| Formula | Case | Functional | Result |
|---|---|---|---|
| BuOH adsorbed on bare Mo(110) | 0.89 intact molecules per nm² | r²SCAN+rVV10 | total Bader charge summed over the adsorbate atoms, net of nuclear charge -0.07 e; adsorption-induced work function change -1.04 eV |
| NBN adsorbed on Ru(10-15) | - | rev-vdW-DF2 | q_Bader(ads) -1.19 e; work function change upon adsorption at one adsorbate per 1.35 nm² 0.13 eV; harmonic ν_max of the adsorbate 1369 cm⁻¹ |